indium phosphite in #176 by r²SCAN -> electron density-of-states effective mass 0.99 m_e, Nc at room temperature 2.5e+19 cm⁻³, energy separation to the next conduction band 0.66 eV, hole effective mass mh* 29 m_e, effective hole mass for density of states calculations 34 m_e, effective density of states for holes at room temperature 5e+21 cm⁻³
Na₂DyHoTe₄ in #10 by r2SCAN+rVV10 -> electron density-of-states effective mass 1.2 m_e, Nc at room temperature 3.2e+19 cm⁻³, energy separation to the next conduction band 0.00 eV, hole effective mass mh* 0.52 m_e, effective hole mass for density of states calculations 0.98 m_e, effective density of states for holes at room temperature 2.4e+19 cm⁻³
CsKRhF₆ in #149 by r²SCAN -> electron density-of-states effective mass 8.5 m_e, Nc at room temperature 6.2e+20 cm⁻³, gap to the next-higher conduction band in the same spin channel 2.52 eV, energy separation to the opposite-spin conduction band minimum 2.33 eV, effective hole mass for density of states calculations 23 m_e, effective density of states for holes at room temperature 2.8e+21 cm⁻³
Rb₂KWO₃F₃ in #42 by r²SCAN -> electron density-of-states effective mass 5.3 m_e, Nc at room temperature 3e+20 cm⁻³, energy separation to the next conduction band 0.55 eV, hole effective mass mh* 6.0 m_e, effective hole mass for density of states calculations 7.4 m_e, effective density of states for holes at room temperature 5e+20 cm⁻³
Sn₃SbF₉ in #57 by r²SCAN -> electron density-of-states effective mass 1.1 m_e, Nc at room temperature 2.7e+19 cm⁻³, energy separation to the next conduction band 0.10 eV, hole effective mass mh* 1.6 m_e, effective hole mass for density of states calculations 1.8 m_e, effective density of states for holes at room temperature 6.1e+19 cm⁻³
Na₃Y₃NpTe₈ in #166 by r2SCAN+rVV10 -> electron density-of-states effective mass 6.7 m_e, Nc at room temperature 4.3e+20 cm⁻³, gap to the next-higher conduction band in the same spin channel 0.00 eV, energy separation to the opposite-spin conduction band minimum 0.91 eV, hole effective mass mh* 0.76 m_e, effective hole mass for density of states calculations 1.0 m_e
NaYb(CO₃)F₂ in #62 by r²SCAN -> electron density-of-states effective mass 21 m_e, Nc at room temperature 2.5e+21 cm⁻³, gap to the next-higher conduction band in the same spin channel 0.00 eV, hole effective mass mh* 14 m_e, effective hole mass for density of states calculations 14 m_e, effective density of states for holes at room temperature 1.3e+21 cm⁻³
KRuIrO₆ in #149 by r²SCAN -> electron density-of-states effective mass 6.8 m_e, Nc at room temperature 4.4e+20 cm⁻³, gap to the next-higher conduction band in the same spin channel 0.24 eV, energy separation to the opposite-spin conduction band minimum 0.42 eV, hole effective mass mh* 0.96 m_e, effective hole mass for density of states calculations 1.7 m_e
rhodium(III) phosphate in #74 by r²SCAN -> electron density-of-states effective mass 2.9 m_e, Nc at room temperature 1.3e+20 cm⁻³, energy separation to the next conduction band 0.06 eV, hole effective mass mh* 3.6 m_e, effective hole mass for density of states calculations 4.7 m_e, effective density of states for holes at room temperature 2.6e+20 cm⁻³
KEuHgSb in #216 by r2SCAN+rVV10 -> electron density-of-states effective mass 0.97 m_e, Nc at room temperature 2.4e+19 cm⁻³, gap to the next-higher conduction band in the same spin channel 0.60 eV, energy separation to the opposite-spin conduction band minimum 0.25 eV, hole effective mass mh* 1.1 m_e, effective hole mass for density of states calculations 4.7 m_e
BaRuO₄ in #14 by r²SCAN -> electron density-of-states effective mass 13 m_e, Nc at room temperature 1.2e+21 cm⁻³, gap to the next-higher conduction band in the same spin channel 0.00 eV, hole effective mass mh* 23 m_e, effective hole mass for density of states calculations 15 m_e, effective density of states for holes at room temperature 1.5e+21 cm⁻³
Cs₆PbF₈ in #148 by r²SCAN -> electron density-of-states effective mass 1.9 m_e, Nc at room temperature 6.7e+19 cm⁻³, energy separation to the next conduction band 0.24 eV, hole effective mass mh* 36 m_e, effective hole mass for density of states calculations 23 m_e, effective density of states for holes at room temperature 2.8e+21 cm⁻³
Tl₂PdF₆ in #164 by r²SCAN -> electron density-of-states effective mass 12 m_e, Nc at room temperature 1.1e+21 cm⁻³, energy separation to the next conduction band 0.00 eV, hole effective mass mh* 2.1 m_e, effective hole mass for density of states calculations 7.0 m_e, effective density of states for holes at room temperature 4.7e+20 cm⁻³
C₁₂H₁₃N₃O₆ in #4 by r2SCAN+rVV10 -> electron density-of-states effective mass 9.0 m_e, Nc at room temperature 6.7e+20 cm⁻³, energy separation to the next conduction band 0.00 eV, hole effective mass mh* 9.4 m_e, effective hole mass for density of states calculations 7.2 m_e, effective density of states for holes at room temperature 4.9e+20 cm⁻³
Li₂AgSbS₄ in #82 by r²SCAN -> electron density-of-states effective mass 0.53 m_e, Nc at room temperature 9.6e+18 cm⁻³, energy separation to the next conduction band 1.42 eV, hole effective mass mh* 1.7 m_e, effective hole mass for density of states calculations 5.2 m_e, effective density of states for holes at room temperature 3e+20 cm⁻³
Co3TeO8 in P1 by r2SCAN+U -> electron density-of-states effective mass 3.8 m_e, Nc at room temperature 1.9e+20 cm⁻³, gap to the next-higher conduction band in the same spin channel 1.16 eV, energy separation to the opposite-spin conduction band minimum 1.09 eV, hole effective mass mh* 5.5 m_e, effective hole mass for density of states calculations 7.5 m_e
anatase titania by r²SCAN -> electron density-of-states effective mass 0.94 m_e, Nc at room temperature 2.3e+19 cm⁻³, energy separation to the next conduction band 0.50 eV, hole effective mass mh* 1.7 m_e, effective hole mass for density of states calculations 4.2 m_e, effective density of states for holes at room temperature 2.2e+20 cm⁻³ [measured: hole mass 0.8 m_e (anatase)]
corkite (PbFe₃(PO₄)(SO₄)(OH)₆) by r2SCAN+U -> electron density-of-states effective mass 19 m_e, Nc at room temperature 2.1e+21 cm⁻³, gap to the next-higher conduction band in the same spin channel 0.04 eV, hole effective mass mh* 8.6 m_e, effective hole mass for density of states calculations 6.9 m_e, effective density of states for holes at room temperature 4.5e+20 cm⁻³
Sr₃Ga₃Ge₂SbO₁₄ in #150 by r²SCAN -> electron density-of-states effective mass 0.39 m_e, Nc at room temperature 6.1e+18 cm⁻³, energy separation to the next conduction band 2.62 eV, hole effective mass mh* 7.4 m_e, effective hole mass for density of states calculations 10 m_e, effective density of states for holes at room temperature 8.5e+20 cm⁻³
Li₂CrPoO₆ in #146 by r²SCAN -> electron density-of-states effective mass 13 m_e, Nc at room temperature 1.2e+21 cm⁻³, energy separation to the next conduction band 0.08 eV, hole effective mass mh* 4.7 m_e, effective hole mass for density of states calculations 11 m_e, effective density of states for holes at room temperature 9.2e+20 cm⁻³
K₃In₃RhO₈ in #166 by r²SCAN -> electron density-of-states effective mass 1.4 m_e, Nc at room temperature 4.2e+19 cm⁻³, gap to the next-higher conduction band in the same spin channel 2.32 eV, energy separation to the opposite-spin conduction band minimum 1.98 eV, hole effective mass mh* 5.6 m_e, effective hole mass for density of states calculations 5.0 m_e
Y₂SnTe₄ in #12 by r2SCAN+rVV10 -> electron density-of-states effective mass 0.77 m_e, Nc at room temperature 1.7e+19 cm⁻³, energy separation to the next conduction band 0.51 eV, hole effective mass mh* 0.63 m_e, effective hole mass for density of states calculations 0.83 m_e, effective density of states for holes at room temperature 1.9e+19 cm⁻³
Pd(AsF₆)₂ in #2 by r2SCAN+rVV10 -> electron density-of-states effective mass 12 m_e, Nc at room temperature 1e+21 cm⁻³, energy separation to the next conduction band 2.90 eV, hole effective mass mh* 35 m_e, effective hole mass for density of states calculations 25 m_e, effective density of states for holes at room temperature 3.1e+21 cm⁻³
HgPdF5 in C2/c by r²SCAN -> electron density-of-states effective mass 1.9 m_e, Nc at room temperature 6.8e+19 cm⁻³, gap to the next-higher conduction band in the same spin channel 0.43 eV, hole effective mass mh* 1.1 m_e, effective hole mass for density of states calculations 9.1 m_e, effective density of states for holes at room temperature 6.8e+20 cm⁻³